Simulation summary

CH₃CH(CH₃)OH(ads) → CH₃CH(CH₃)O(ads) + H(ads) on Ru(0001) with 1.3 nm⁻² of preadsorbed 2,4-dimethylpentadienyl, 1.59 nm² cell, dmpd: 2,4-dimethylpentadienyl by r2SCAN+rVV10//rev-vdW-DF2 (remark: the same calculation in rev-vdW-DF2 missed its lab check on clean surfaces' barriers; the clean surface's cell may differ in width) → ΔE_a,app (covered − clean), with gas-phase reference states 0.03 eV
reaction N2H4* → 2 NH2* on Rh(111) precovered with 2.5 Me-amd per nm², 1.57 nm² cell, Me-amd: N,N'-dimethylacetamidinate by optB88-vdW//rev-vdW-DF2 (remark: the same calculation in rev-vdW-DF2 missed its lab check on clean surfaces' barriers; the clean surface's cell may differ in width) → ΔE_a,app (covered − clean), with gas-phase reference states 0.40 eV
CH₃CH(CH₃)OH* → CH₃C(CH₃)OH* + H* on acac-precovered Mo(110) (2.3 acac/nm²), 1.75 nm² cell, acac: acetylacetonate by RPBE//rev-vdW-DF2 (remark: the layer has a lower arrangement that the search missed; the barrier may be too high, as the path starts above the reactants' lowest state; the clean surface's cell may differ in width) → ΔE_a,app (covered − clean), with gas-phase reference states 1.23 eV